Computed values

| Formula | Space group | Case | Method | Remark | Result | expt. |
|---|---|---|---|---|---|---|
| tetragonal ZnSiN2 | I-42d | - | HSE06 | - | cell volume per atom 10.3 A^3/atom | - |
| V | Im-3m | (111) surface, 7.7 Å film | PBEsol | - | surface energy σ 2.98 J m⁻² | V (bcc, Im-3m): mean surface energy 2.5 J/m² |
| orthorhombic ordered In0.25Al0.75As | I212121 | point defect V_Al⁰ (site 1 of 3), 32-atom host supercell, chemical potentials taken from the elemental phases | PBEsol | - | E_f 3.74 eV | - |
| ErH3O3 | P63/m | (0001) surface, 5.2 Å film | PBEsol | not the ground state; doubtful: the run may have ended in a false, metastable or unconverged electronic or spin state | VBM depth below vacuum 4.41 eV | - |
| orthorhombic Zr3ZnO | Cmcm | (110) slab, 6.5 Å thick film | HSE03 | - | density of states within about 0.2 eV of the Fermi energy 0.914 states/eV per atom | - |
| rhombohedral BiFeO3 | R3c | point defect Li_Bi, 1 of 8 replaced | optB88-vdW | - | total magnetic moment per cell 2 μ_B; largest local spin magnetic moment μ_spin 3.578 μ_B | - |
| monoclinic MnNi2S6 | C2/m | 2D form, 1 ML | HSE06 | - | magnetization M 0.33 μ_B/atom | - |
| tetragonal Pd2CoNiSn8 | I4/mmm | - | PET-OMat-S (machine-learned potential) | - | ΔH_f -0.24 eV atom⁻¹ | - |
| hexagonal CrNi5 | P-62m | - | PBEsol | - | a-axis lattice constant 4.253 Å; unit-cell edge length c 3.989 Å; ρ 9.180 g/cc; average nearest-neighbor distance ⟨d_NN⟩ 2.447 Å; minimum atomic pair distance r_min 2.447 Å | - |
| tetragonal MnNi2Al3 | P4/mmm | - | HSE06 | - | density of states within about 0.2 eV of the Fermi energy 0.293 states/eV per atom; spin polarisation of the electronic states near the Fermi level -6.72 %; largest local spin magnetic moment μ_spin 3.436 μ_B | - |
| tetragonal Ag3Cu2 | P4/nmm | (101) slab, 5.6 Å thick film | AM05 | doubtful: it includes the strain energy of another functional's geometry | surface energy σ 1.42 J m⁻² | - |
| triclinic Ga12Al9Ge2P19 | P1 | near configuration | r2SCAN | - | shortest Ge···Ge pair distance d_min 3.401 Å | - |
| A15 Cr3Rh | Pm-3n | - | HISS | - | density of states within about 0.4 eV of the Fermi energy 0.801 states/eV per atom | - |
| tetragonal Rb | I4/mmm | (001) slab, 5.3 Å thick film | r2SCAN | - | average nearest-neighbor distance ⟨d_NN⟩ 5.008 Å; vertical distance between the film's topmost and bottommost nuclei 2.825 Å; minimum atomic pair distance r_min 5.008 Å | - |
| rhombohedral WSTe | R3m | 2D form, 4 ML | HSE06+D3 | doubtful | VBM depth below vacuum 3.91 eV | - |
| W3GeSi5 | - | (110)-cut slab, ~9 Å thick, outermost Ge replaced by Pt | WC | - | density of states within about 0.2 eV of the Fermi energy 0.476 states/eV per atom | - |